DFT results

formula; system; functional; remark; transition-state energy relative to the adsorbed reactant [eV]; reverse barrier height, E_b,rev, from products at infinite separation on the surface [eV]
the reaction HCOOH* → COOH* + H* on Ru(0001) precovered with 1.3 dmpd per nm²; 1.59 nm² cell, dmpd: 2,4-dimethylpentadienyl; RPBE//rev-vdW-DF2; the saddle has no imaginary mode on a rigid slab; 0.54; 1.13